Simulation summary

At the r2SCAN+rVV10 level, elpasolite Cs₂NaSmCl₆ shows an average QTAIM charge of Cs of 0.89 e, an average QTAIM charge of Na of 0.88 e, an average QTAIM charge of Sm of 2.12 e and an average QTAIM charge of Cl of -0.80 e. According to r²SCAN, orthorhombic SrEr₂O₄ (Pnma) has an average QTAIM charge of Sr of 1.57 e, an average QTAIM charge of Er of 2.14 e and an average QTAIM charge of O of -1.46 e. According to r2SCAN+rVV10, monoclinic Al₂Te₂IBr (Cm) has an average QTAIM charge of Al of 2.08 e, an average QTAIM charge of Te of -1.32 e, an average QTAIM charge of I of -0.72 e and an average QTAIM charge of Br of -0.80 e. At the r2SCAN+rVV10 level, Hg2Ga2Br7 (Cm) shows an average QTAIM charge of Hg of 0.31 e, an average QTAIM charge of Ga of 1.38 e and an average QTAIM charge of Br of -0.48 e. According to r²SCAN, orthorhombic Ca₂Rh₅Sn₄ (Fmmm) has an average QTAIM charge of Ca of 1.45 e, an average QTAIM charge of Rh of -0.84 e and an average QTAIM charge of Sn of 0.32 e. According to r²SCAN, monoclinic ScMg₂Ag₈ (C2/m) has an average QTAIM charge of Sc of 1.60 e, an average QTAIM charge of Mg of 1.55 e and an average QTAIM charge of Ag of -0.59 e. According to r²SCAN, monoclinic BaBiF₅ (C2/c) has an average QTAIM charge of Ba of 1.75 e, an average QTAIM charge of Bi of 2.27 e and an average QTAIM charge of F of -0.80 e. At the r2SCAN+rVV10 level, rhombohedral InSnSe₂ (R-3m) shows an average QTAIM charge of In of 0.88 e, an average QTAIM charge of Sn of 0.90 e and an average QTAIM charge of Se of -0.89 e. According to r²SCAN, tetragonal Cr₃Ni₁₂In (P4/mmm) has an average QTAIM charge of Cr of 0.85 e, an average QTAIM charge of Ni of -0.26 e and an average QTAIM charge of In of 0.53 e. According to r²SCAN, tetragonal ScMgZr₂C (P4/mmm) has an average QTAIM charge of Sc of 1.38 e, an average QTAIM charge of Mg of 1.09 e, an average QTAIM charge of Zr of 0.08 e and an average QTAIM charge of C of -2.62 e. At the r²SCAN level, tetragonal Rh₆PdPt (P4/mmm) shows an average QTAIM charge of Rh of 0.06 e, an average QTAIM charge of Pd of -0.08 e and an average QTAIM charge of Pt of -0.28 e. According to r²SCAN, MgZr4Cu (P4/mmm) has an average QTAIM charge of Mg of 1.00 e, an average QTAIM charge of Zr of 0.07 e and an average QTAIM charge of Cu of -1.28 e.